Crystal	Symmetry	Theory	Depth of the self-trapped hole's level [eV]	Hole self-trapping energy [eV]
CdGe₂O₅	P1̄	r2SCAN	1.92	0.78
thallium pyrovanadate	P3̄m1	r2SCAN	0.80	0.098
SrHf(BO3)2	R-3	r2SCAN+rVV10	2.23	0.869
CaLa₂SnO₆	R3̄	r2SCAN	2.01	0.56